Within r²SCAN+rVV10, monoclinic (P21/c) Hf0.5Zr0.5O2 with Ba on 3.12% of the cation sites and compensating vacancies on 1.56% of the O sites (stress-free, one quasi-random Zr16Hf15BaO63 cell) is found to have an ECN(Ba) of 5.8, a mean bond length of barium atoms of 2.547 Å, an ECN(Hf) of 6.6, a mean bond length of hafnium atoms of 2.125 Å, an ECN(Zr) of 6.6 and a mean bond length of zirconium atoms of 2.140 Å. Within r²SCAN+rVV10, monoclinic P21/c Hf0.5Zr0.5O2 with 6.25% cation-site Ba doping and 3.12% of O sites vacant for charge compensation (epitaxially strained to the (001) plane of the polar phase at -2% biaxial strain, in its own lowest-energy orientation, single Hf15Zr15Ba2O62 SQS) is found to have an ECN(Ba) of 5.9, a mean bond length of barium atoms of 2.566 Å, an ECN(Hf) of 6.5, a mean bond length of hafnium atoms of 2.107 Å, an ECN(Zr) of 6.4 and a mean bond length of zirconium atoms of 2.119 Å.